1. ZnInCsSe$_{2}$ (space group Cmme): r²SCAN theoretical density 4.600 g/cm3, ⟨d$_{NN}$⟩ 2.814 angstrom, a 5.876 angstrom, unit cell dimension b 14.89 angstrom, c-axis lattice parameter 7.775 angstrom, average distance from the In site to its 2 nearest neighbors 2.918 angstrom
2. Ga$_{6}$Ca$_{4}$O$_{12}$S (space group I-43m): r²SCAN theoretical density 3.359 g/cm3, ⟨d$_{NN}$⟩ 1.955 angstrom, a 9.258 angstrom, average distance from the Ca site to its 3 nearest neighbors 2.256 angstrom
3. CdTa$_{3}$N (space group Cmcm): r²SCAN theoretical density 14.23 g/cm3, ⟨d$_{NN}$⟩ 2.280 angstrom, a 2.996 angstrom, unit cell dimension b 11.26 angstrom, c-axis lattice parameter 9.259 angstrom, average distance from the Cd site to its 8 nearest neighbors 2.934 angstrom
4. Ga$_{3}$Co$_{12}$Ir (space group P4/mmm): PBEsol (remark: doubtful) theoretical density 10.34 g/cm3, c-axis lattice parameter 14.19 angstrom
5. Ag$_{3}$Na$_{2}$KO$_{6}$ (space group C2/m): r²SCAN theoretical density 5.018 g/cm3, ⟨d$_{NN}$⟩ 2.158 angstrom, a 8.917 angstrom, unit cell dimension b 11.33 angstrom, c-axis lattice parameter 7.319 angstrom, lattice angle β of the conventional cell 115.4 degrees
6. ordered Sr$_{0.5}$Ca$_{0.5}$NiAl$_{3}$ (space group Amm2): r²SCAN theoretical density 3.546 g/cm3, ⟨d$_{NN}$⟩ 2.559 angstrom, a 5.979 angstrom, unit cell dimension b 5.980 angstrom, c-axis lattice parameter 10.66 angstrom, average distance from the Ni site to its 5 nearest neighbors 2.419 angstrom
7. NbKS$_{3}$ (space group Amm2): PBEsol theoretical density 3.292 g/cm3, ⟨d$_{NN}$⟩ 2.477 angstrom, a 4.632 angstrom, unit cell dimension b 6.913 angstrom, c-axis lattice parameter 7.191 angstrom, average first-shell bond length around the S site 2.331 angstrom
8. HfVO4 (space group I-4m2): r²SCAN theoretical density 6.608 g/cm3, ⟨d$_{NN}$⟩ 1.954 angstrom, a 3.849 angstrom, c-axis lattice parameter 9.955 angstrom, average distance from the V site to its 6 nearest neighbors 1.948 angstrom